Computed values

DFT (PBEsol) predicts that Se incorporated on the As sublattice in ordered InP0.5As0.5 in P4/mmm (sublattice concentration 1/8) has a mean density of states in a window of roughly ±0.4 eV centred on EF of 0.508 states/eV per atom.
N12 predicts that Hf5In3 in Cmmm has a mean density of states in a window of roughly ±0.4 eV centred on EF of 0.834 states/eV per atom.